DFT results

Calculations on an O atom (in a molecule with no bond to the surface; bonded to C; one of 6 alike) of intact adsorbed dicobalt hexacarbonyl tert-butylacetylene on amorphous SiO2 surface at a coverage of 4.1 Si-CH3 groups per nm² (0.69 nm⁻² coverage) with r2SCAN+rVV10 (remark: one small patch, and a learned potential made the glass) yield a bond length O-C of 1.14 Å and a height above the adsorbate-free surface's top heavy atom of 0.7 Å. With LDA on r2SCAN+rVV10 geometries, we obtain for a Pca2_1 HfO2 (011) slab in vacuum (8 cation layers) (bulk P along [001], HCl surface density of 3 per 37 Å² on each of the two faces) (remark: not checked against measurements; includes the effect of the field from its faces' net charge; it may have no barrier to the lower form; rough, as the bare film leaves this phase; only metastable) an energy change from the bare film (per HCl taken up, negative if favorable) of -1.460 eV. Calculations on the gas-phase dissociative ionization e⁻ + CFCl2Br → CFClBr + Cl⁺ + 2 e⁻ with PBE0-D3(BJ)//ωB97X-D3(BJ) yield a thermochemical threshold energy at 0 K of 16.06 eV. Calculations on the Σ65 (11 3 0)[001] symmetric tilt grain boundary in bcc Mo with RPBE (remark: the same calculation in r2SCAN missed its lab check) yield a grain boundary energy of 1.920 J/m². Calculations on antisite disorder in TiSi2 [Fddd] (long-range order parameter 0.51, where 1 is ordered and 0 random) with LDA on PBEsol geometries (remark: the lattice partly rebuilt itself on relaxing; a cell changed shape, which a film might not allow; not fully relaxed) yield a density of states at the Fermi level of 0.52 states/(eV atom) and an energy above the perfect crystal of 0.316 eV/atom. With DD-PBE0, we obtain for low-density amorphous InGaZnO4 (5.53 g/cm³) with one O atom replaced by F (O site, pre-defect bonds 1.84/1.87 Å to Zn and 2.11 Å to In, E_F = E_C, vs. ½F2 and ½O2) (remark: a learned potential made the glass; not checked against measurements; one site in one model; may include the glass's own relaxation; the ion has left its site, so it's more like an interstitial near a neutral vacancy) a formation energy (charge -1) of -0.53 eV. Calculations on an O atom (bonded to 1 In and 2 Ga; 2.71 Å from the defect) at an O vacancy holding one H (charge +1; as H on metal; the missing O was bonded to 1 In and 2 Ga; nearest metals Ga at 1.7 Å, In at 2.2 Å, Ga at 2.8 Å, In at 3.4 Å and Ga at 3.6 Å) in non-crystalline In-Ga oxide of metal composition In:Ga = 1:1 with r²SCAN (remark: such values missed their lab check; a learned potential made the glass; includes a lasting rearrangement of the glass) yield a quadrupole coupling C_Q of ¹⁷O of 4.54 MHz and a field-gradient asymmetry η of 0.45. With GGA-PBEsol, we obtain for the antipolar Pbca phase of Hf0.5Zr0.5O2 with Y substituted on 6.25% of the cation sites and 1.56% of the O sites vacant for charge compensation (polar-phase (111) in-plane lattice, ε_∥ = -3%, this phase in its lowest-energy epitaxial orientation, single quasirandom Hf15Zr15Y2O63 supercell) (remark: not checked against measurements) a shortest edge of the pseudocubic cell of 4.971 Å, a middle edge of the pseudocubic cell of 5.035 Å and a longest edge of the pseudocubic cell of 5.187 Å. With r²SCAN, we obtain for the B interstitial at the coincidence-lattice interface between Al3Sc(111) and Ti-terminated TiN(111) (A = 0.87 nm² per solute, coincidence lattice of 1:4 surface meshes, azimuthal rotation 0°, TiN strained by -3.4% and -3.4%) (remark: not checked against measurements; an idealized interface, with no sites tried inside the TiN; the conductor would break within itself first) a free-surface segregation energy from an interstitial site in bulk Al3Sc (negative if bound) (solute on the TiN fracture surface) of -0.88 eV. Calculations on the gas-phase dissociative electron attachment e⁻ + SnMe3(NC4H8) → SnMe2(NC4H8) + CH3⁻ (ligand: pyrrolidino) with B2GP-PLYP-D3(BJ)//ωB97X-D3(BJ) (remark: not checked against measurements) yield a thermochemical threshold energy at 0 K of 2.81 eV. Calculations on the reaction WHF3(g) → WHF2(g) + F(g) with CCSD(T)//ωB97X-D3(BJ) (remark: not checked against measurements; a ground state's spin is unsure) yield a bond dissociation energy at 0 K of 5.53 eV. With ωB97X-D3(BJ), we obtain for the pre-reactive complex in the gas-phase insertion reaction of WO2Cl2 with SiF2 to give WO2(SiClF2)Cl (in the singlet electronic state) a W-Cl distance (bond that the reaction breaks) of 2.24 Å, a W-Cl Mayer bond order (bond that the reaction breaks) of 1.18, a W-Si distance (bond that the reaction forms) of 3.06 Å, a W-Si Mayer bond order (bond that the reaction forms) of 0.12, a Si-Cl distance (bond that the reaction forms) of 4.03 Å and a Si-Cl Mayer bond order (bond that the reaction forms) of 0.00. Calculations on As replacing N complexed with a missing Ga atom (As_N–V_Ga) in gallium nitride (charge -2, spin 1/2, about Cs symmetry, nucleus: Ga with 3 N at 1.95 to 1.97 Å and 1 As at 2.36 Å, 2.36 Å from the atom with the most spin, mean of 2 alike) with HSE06 (remark: the isotropic part lacks core polarization) yield a principal ⁶⁹Ga hyperfine value (smallest in size) of 70.2 MHz, a principal ⁶⁹Ga hyperfine value (middle in size) of 71.0 MHz and a principal ⁶⁹Ga hyperfine value (largest in size) of 107 MHz. Calculations on the gas-phase reaction TiCp2Cl2 + H2 → TiCp2HCl + HCl with CCSD(T)//PBE0-D3(BJ) (remark: not checked against measurements) yield a reaction enthalpy at 298 K of 106.0 kJ/mol. Calculations on SiCl2CH3(a) → CH3(a) + SiCl2(a) on the ruthenium (0001) surface with r2SCAN+rVV10//rev-vdW-DF2 (remark: the same calculation in rev-vdW-DF2 missed its lab check) yield an activation barrier from the adsorbed reactant of 0.71 eV. Calculations on the gas-phase DEA pathway from N2H2 to H plus a N2H⁻ ion consisting of weakly bound subunits (parent molecule: diazene) with ωB97M-V//ωB97X-D3(BJ) (remark: not checked against measurements) yield a thermochemical threshold energy at 0 K of 1.53 eV. Calculations on the abstraction MoCl4(g) + CH3(g) → MoCl3(g) + CH3Cl(g) with ωB97M-V//ωB97X-D3(BJ) yield a Eckart tunneling factor at the highest transition state (100 °C) of 1.2, a Eckart tunneling factor at the highest transition state (200 °C) of 1.1, a Eckart tunneling factor at the highest transition state (300 °C) of 1.1 and a Eckart tunneling factor at the highest transition state (400 °C) of 1.1. Calculations on substitutional Zn (Zn_Si) in silicon (charge q = 0, 2S = 2) with PBEsol (partly with r2SCAN force constants) + T-matrix and Boltzmann transport (remark: the same calculation in r2SCAN missed its lab check; leaves out scattering by the defect's spin or reorientation; rough, as its electronic state depends on the k-points) yield a lattice thermal conductivity at 300 K (1e17 defects/cm³) of 131 W/(m K), a lattice thermal conductivity at 300 K (1e18 defects/cm³) of 127 W/(m K), a lattice thermal conductivity at 300 K (1e19 defects/cm³) of 107 W/(m K) and a lattice thermal conductivity at 300 K (1e20 defects/cm³) of 61.9 W/(m K). With harmonic transition-state theory on optB88-vdW//rev-vdW-DF2, we obtain for the reaction Ir(EtCp)(cod)* → Ir(cyclo[CCH2CH2CHCHCH2CH2CH])(EtCp)* + H* on Ir(111) precovered with 5.6 NH per nm² (1.61 nm² cell, cod: 1,5-cyclooctadiene) (remark: the same calculation in rev-vdW-DF2 missed its lab check on clean surfaces' barriers; the layer has a lower arrangement that the search missed; the layer rearranges into a higher form than its reference, and a lower one may exist; the search may have missed a lower arrangement of the layer; may be too fast, as any rise to the separated fragments isn't counted) a log10 of the forward rate constant in s⁻¹ (200 °C) of -0.2, a log10 of the forward rate constant in s⁻¹ (300 °C) of 2.2 and a log10 of the forward rate constant in s⁻¹ (400 °C) of 3.8. With optB88-vdW//rev-vdW-DF2, we obtain for the reaction HCl* → Cl* + H* on Si-terminated Mo3Si(110) (remark: not checked against measurements) a reaction energy (each species adsorbed separately) of -0.83 eV. Calculations on S on Se's site in free-standing monolayer PdSe2 (pentagonal) with r2SCAN+rVV10 + SOC (remark: such values missed their lab check) yield a transition level above valence band (0/-1) of 2.21 eV, a transition level below conduction band (0/-1) of -0.61 eV and a transition level relative to the vacuum level (0/-1) of -3.39 eV. With ωB97M-V/SMD//B3LYP-D4, we obtain for the aqueous cleavage of the Si-O bond of Si(OH)3-OSi(OSiH3)3 (a cluster model of SiO2) by HF (3 further explicit waters, etchant at 1 mol/L, associative path) (remark: this method missed its lab check) a gas-phase electronic part of the Gibbs energy barrier at 25 °C of 5.1 kJ/mol, a continuum solvation part of the Gibbs energy barrier at 25 °C of -11.3 kJ/mol, a zero-point part of the Gibbs energy barrier at 25 °C of 10.5 kJ/mol, a thermal enthalpy part of the Gibbs energy barrier at 25 °C of -2.8 kJ/mol and an entropic (-TΔS) part of the Gibbs energy barrier at 25 °C of 58.0 kJ/mol. Calculations on a Si atom (bonded to 3 O at 1.61 to 1.65 Å and 1 Si at 2.42 Å; 1.4 Å from the defect's centre; 5.1 Å into the amorphous SiO2 from the interface at the Ga face (0001) of GaN) at an O vacancy (charge 0; 4.4 Å into the amorphous SiO2 from the interface at the Ga face (0001) of GaN) in a stack of SiO2 on the polar faces of GaN with r2SCAN ΔSCF on HSE06 geometries (remark: atoms' shifts narrowly missed their lab check; one small model of the interface; the frozen core made Si's shifts 12% too large in test molecules) yield a core-level Si 2p binding-energy shift (relative to the same atom without the defect) of -0.72 eV. Calculations on AlH2(Me-amd) adsorbed on Al/Ni-terminated NiAl(110) (Me-amd: N,N'-dimethylacetamidinate) with optB88-vdW//rev-vdW-DF2 (remark: the same calculation in rev-vdW-DF2 missed its lab check on binding energies) yield a harmonic free energy of adsorption at 10 Pa (200 °C) of -0.70 eV, a harmonic free energy of adsorption at 10 Pa (300 °C) of -0.43 eV and a harmonic free energy of adsorption at 10 Pa (400 °C) of -0.16 eV.